{"formula": "PtS", "sg": "P42/m", "case": "Lu substituting for Pt (site 1 of 3), 1 in 16", "xc": "DFT (PBEsol)", "theoretical gap between filled and empty levels [eV]": 0.000}
{"formula": "HgZnTe2", "sg": "I-42d", "case": "(110) surface, 8.9 Å film", "xc": "hybrid DFT (HSE06)", "theoretical band gap [eV]": 1.85}
{"formula": "Ta3Ru4Al(110) surface", "sg": "P4/mmm, #123", "case": "slab thickness = 10.8 Å", "xc": "DFT (r2SCAN)", "theoretical band gap [eV]": 0.00}
{"formula": "VSiSb", "sg": "P4/nmm, #129", "case": "neutral nitrogen interstitial, simulation box of 24 atoms", "xc": "DFT (r2SCAN)", "density of states within about 0.4 eV of the Fermi level [states/eV per atom]": 0.354}
{"formula": "LaHfAu2Ga2(11-20) surface", "sg": "P-6m2, #187", "case": "slab thickness = 4.4 Å", "xc": "DFT (PBEsol)", "surface energy [J/m2]": 1.45}
{"formula": "Ti3VN4", "sg": "Cmmm, #65", "case": "neutral vacant vanadium site, simulation box of 32 atoms", "xc": "mBEEF", "density of states within about 0.4 eV of the Fermi level [states/eV per atom]": 0.434}
{"formula": "Nb6VPt", "sg": "I4/mmm, #139", "xc": "DFT (r2SCAN)", "density of states within about 0.2 eV of the Fermi level [states/eV per atom]": 0.823}
{"formula": "Mn3FeIr12", "sg": "Im-3m, #229", "xc": "SOGGA", "remark": "doubtful: it includes the strain energy of another functional's geometry", "formation energy [eV/atom]": -0.12}
{"formula": "BiPO4(100) surface", "sg": "Cmcm, #63", "case": "slab thickness = 10.5 Å", "xc": "PBEsol+D3(BJ)", "ionization potential [eV]": 7.32}
{"formula": "Nb10Mo", "sg": "C2/m, #12", "case": "neutral vacant niobium site (site 4 of 5), simulation box of 33 atoms", "xc": "DFT (r2SCAN)", "mean outward shift of the defect site's first shell of neighbours [Å]": -0.034, "largest shift of a host atom [Å]": 0.228}
{"formula": "Ni7In3", "sg": "C2/m", "case": "(010) surface, 7.6 Å film", "xc": "BLYP", "work function [eV]": 3.96}
{"formula": "HfMnO4(010) surface", "sg": "P2/c, #13", "case": "slab thickness = 5.1 Å", "xc": "DFT (PBEsol)", "remark": "not the ground state", "largest spin moment on one atom [μB]": 2.343}
{"formula": "Ba2SrReO6", "sg": "C2/m, #12", "case": "neutral copper interstitial, supercell size: 30 atoms, reference: pure elements", "xc": "r2SCAN+rVV10", "remark": "doubtful: it includes the strain energy of another functional's geometry", "formation energy [eV]": 2.59}
{"formula": "AuCu2Sn3", "sg": "R-3", "case": "(11-20) surface, 7.3 Å film", "xc": "hybrid DFT (HSE06)", "density of states within about 0.2 eV of the Fermi level [states/eV per atom]": 0.425}
{"formula": "LuFe2Si2(100) surface", "sg": "I4/mmm, #139", "case": "slab thickness = 5.8 Å", "xc": "hybrid DFT (HSE06)", "remark": "doubtful", "work function [eV]": 4.17}
{"formula": "Hf2Al(100) surface", "sg": "I4/mcm, #140", "case": "slab thickness = 13.5 Å", "xc": "hybrid DFT (HSE06)", "work function [eV]": 3.21}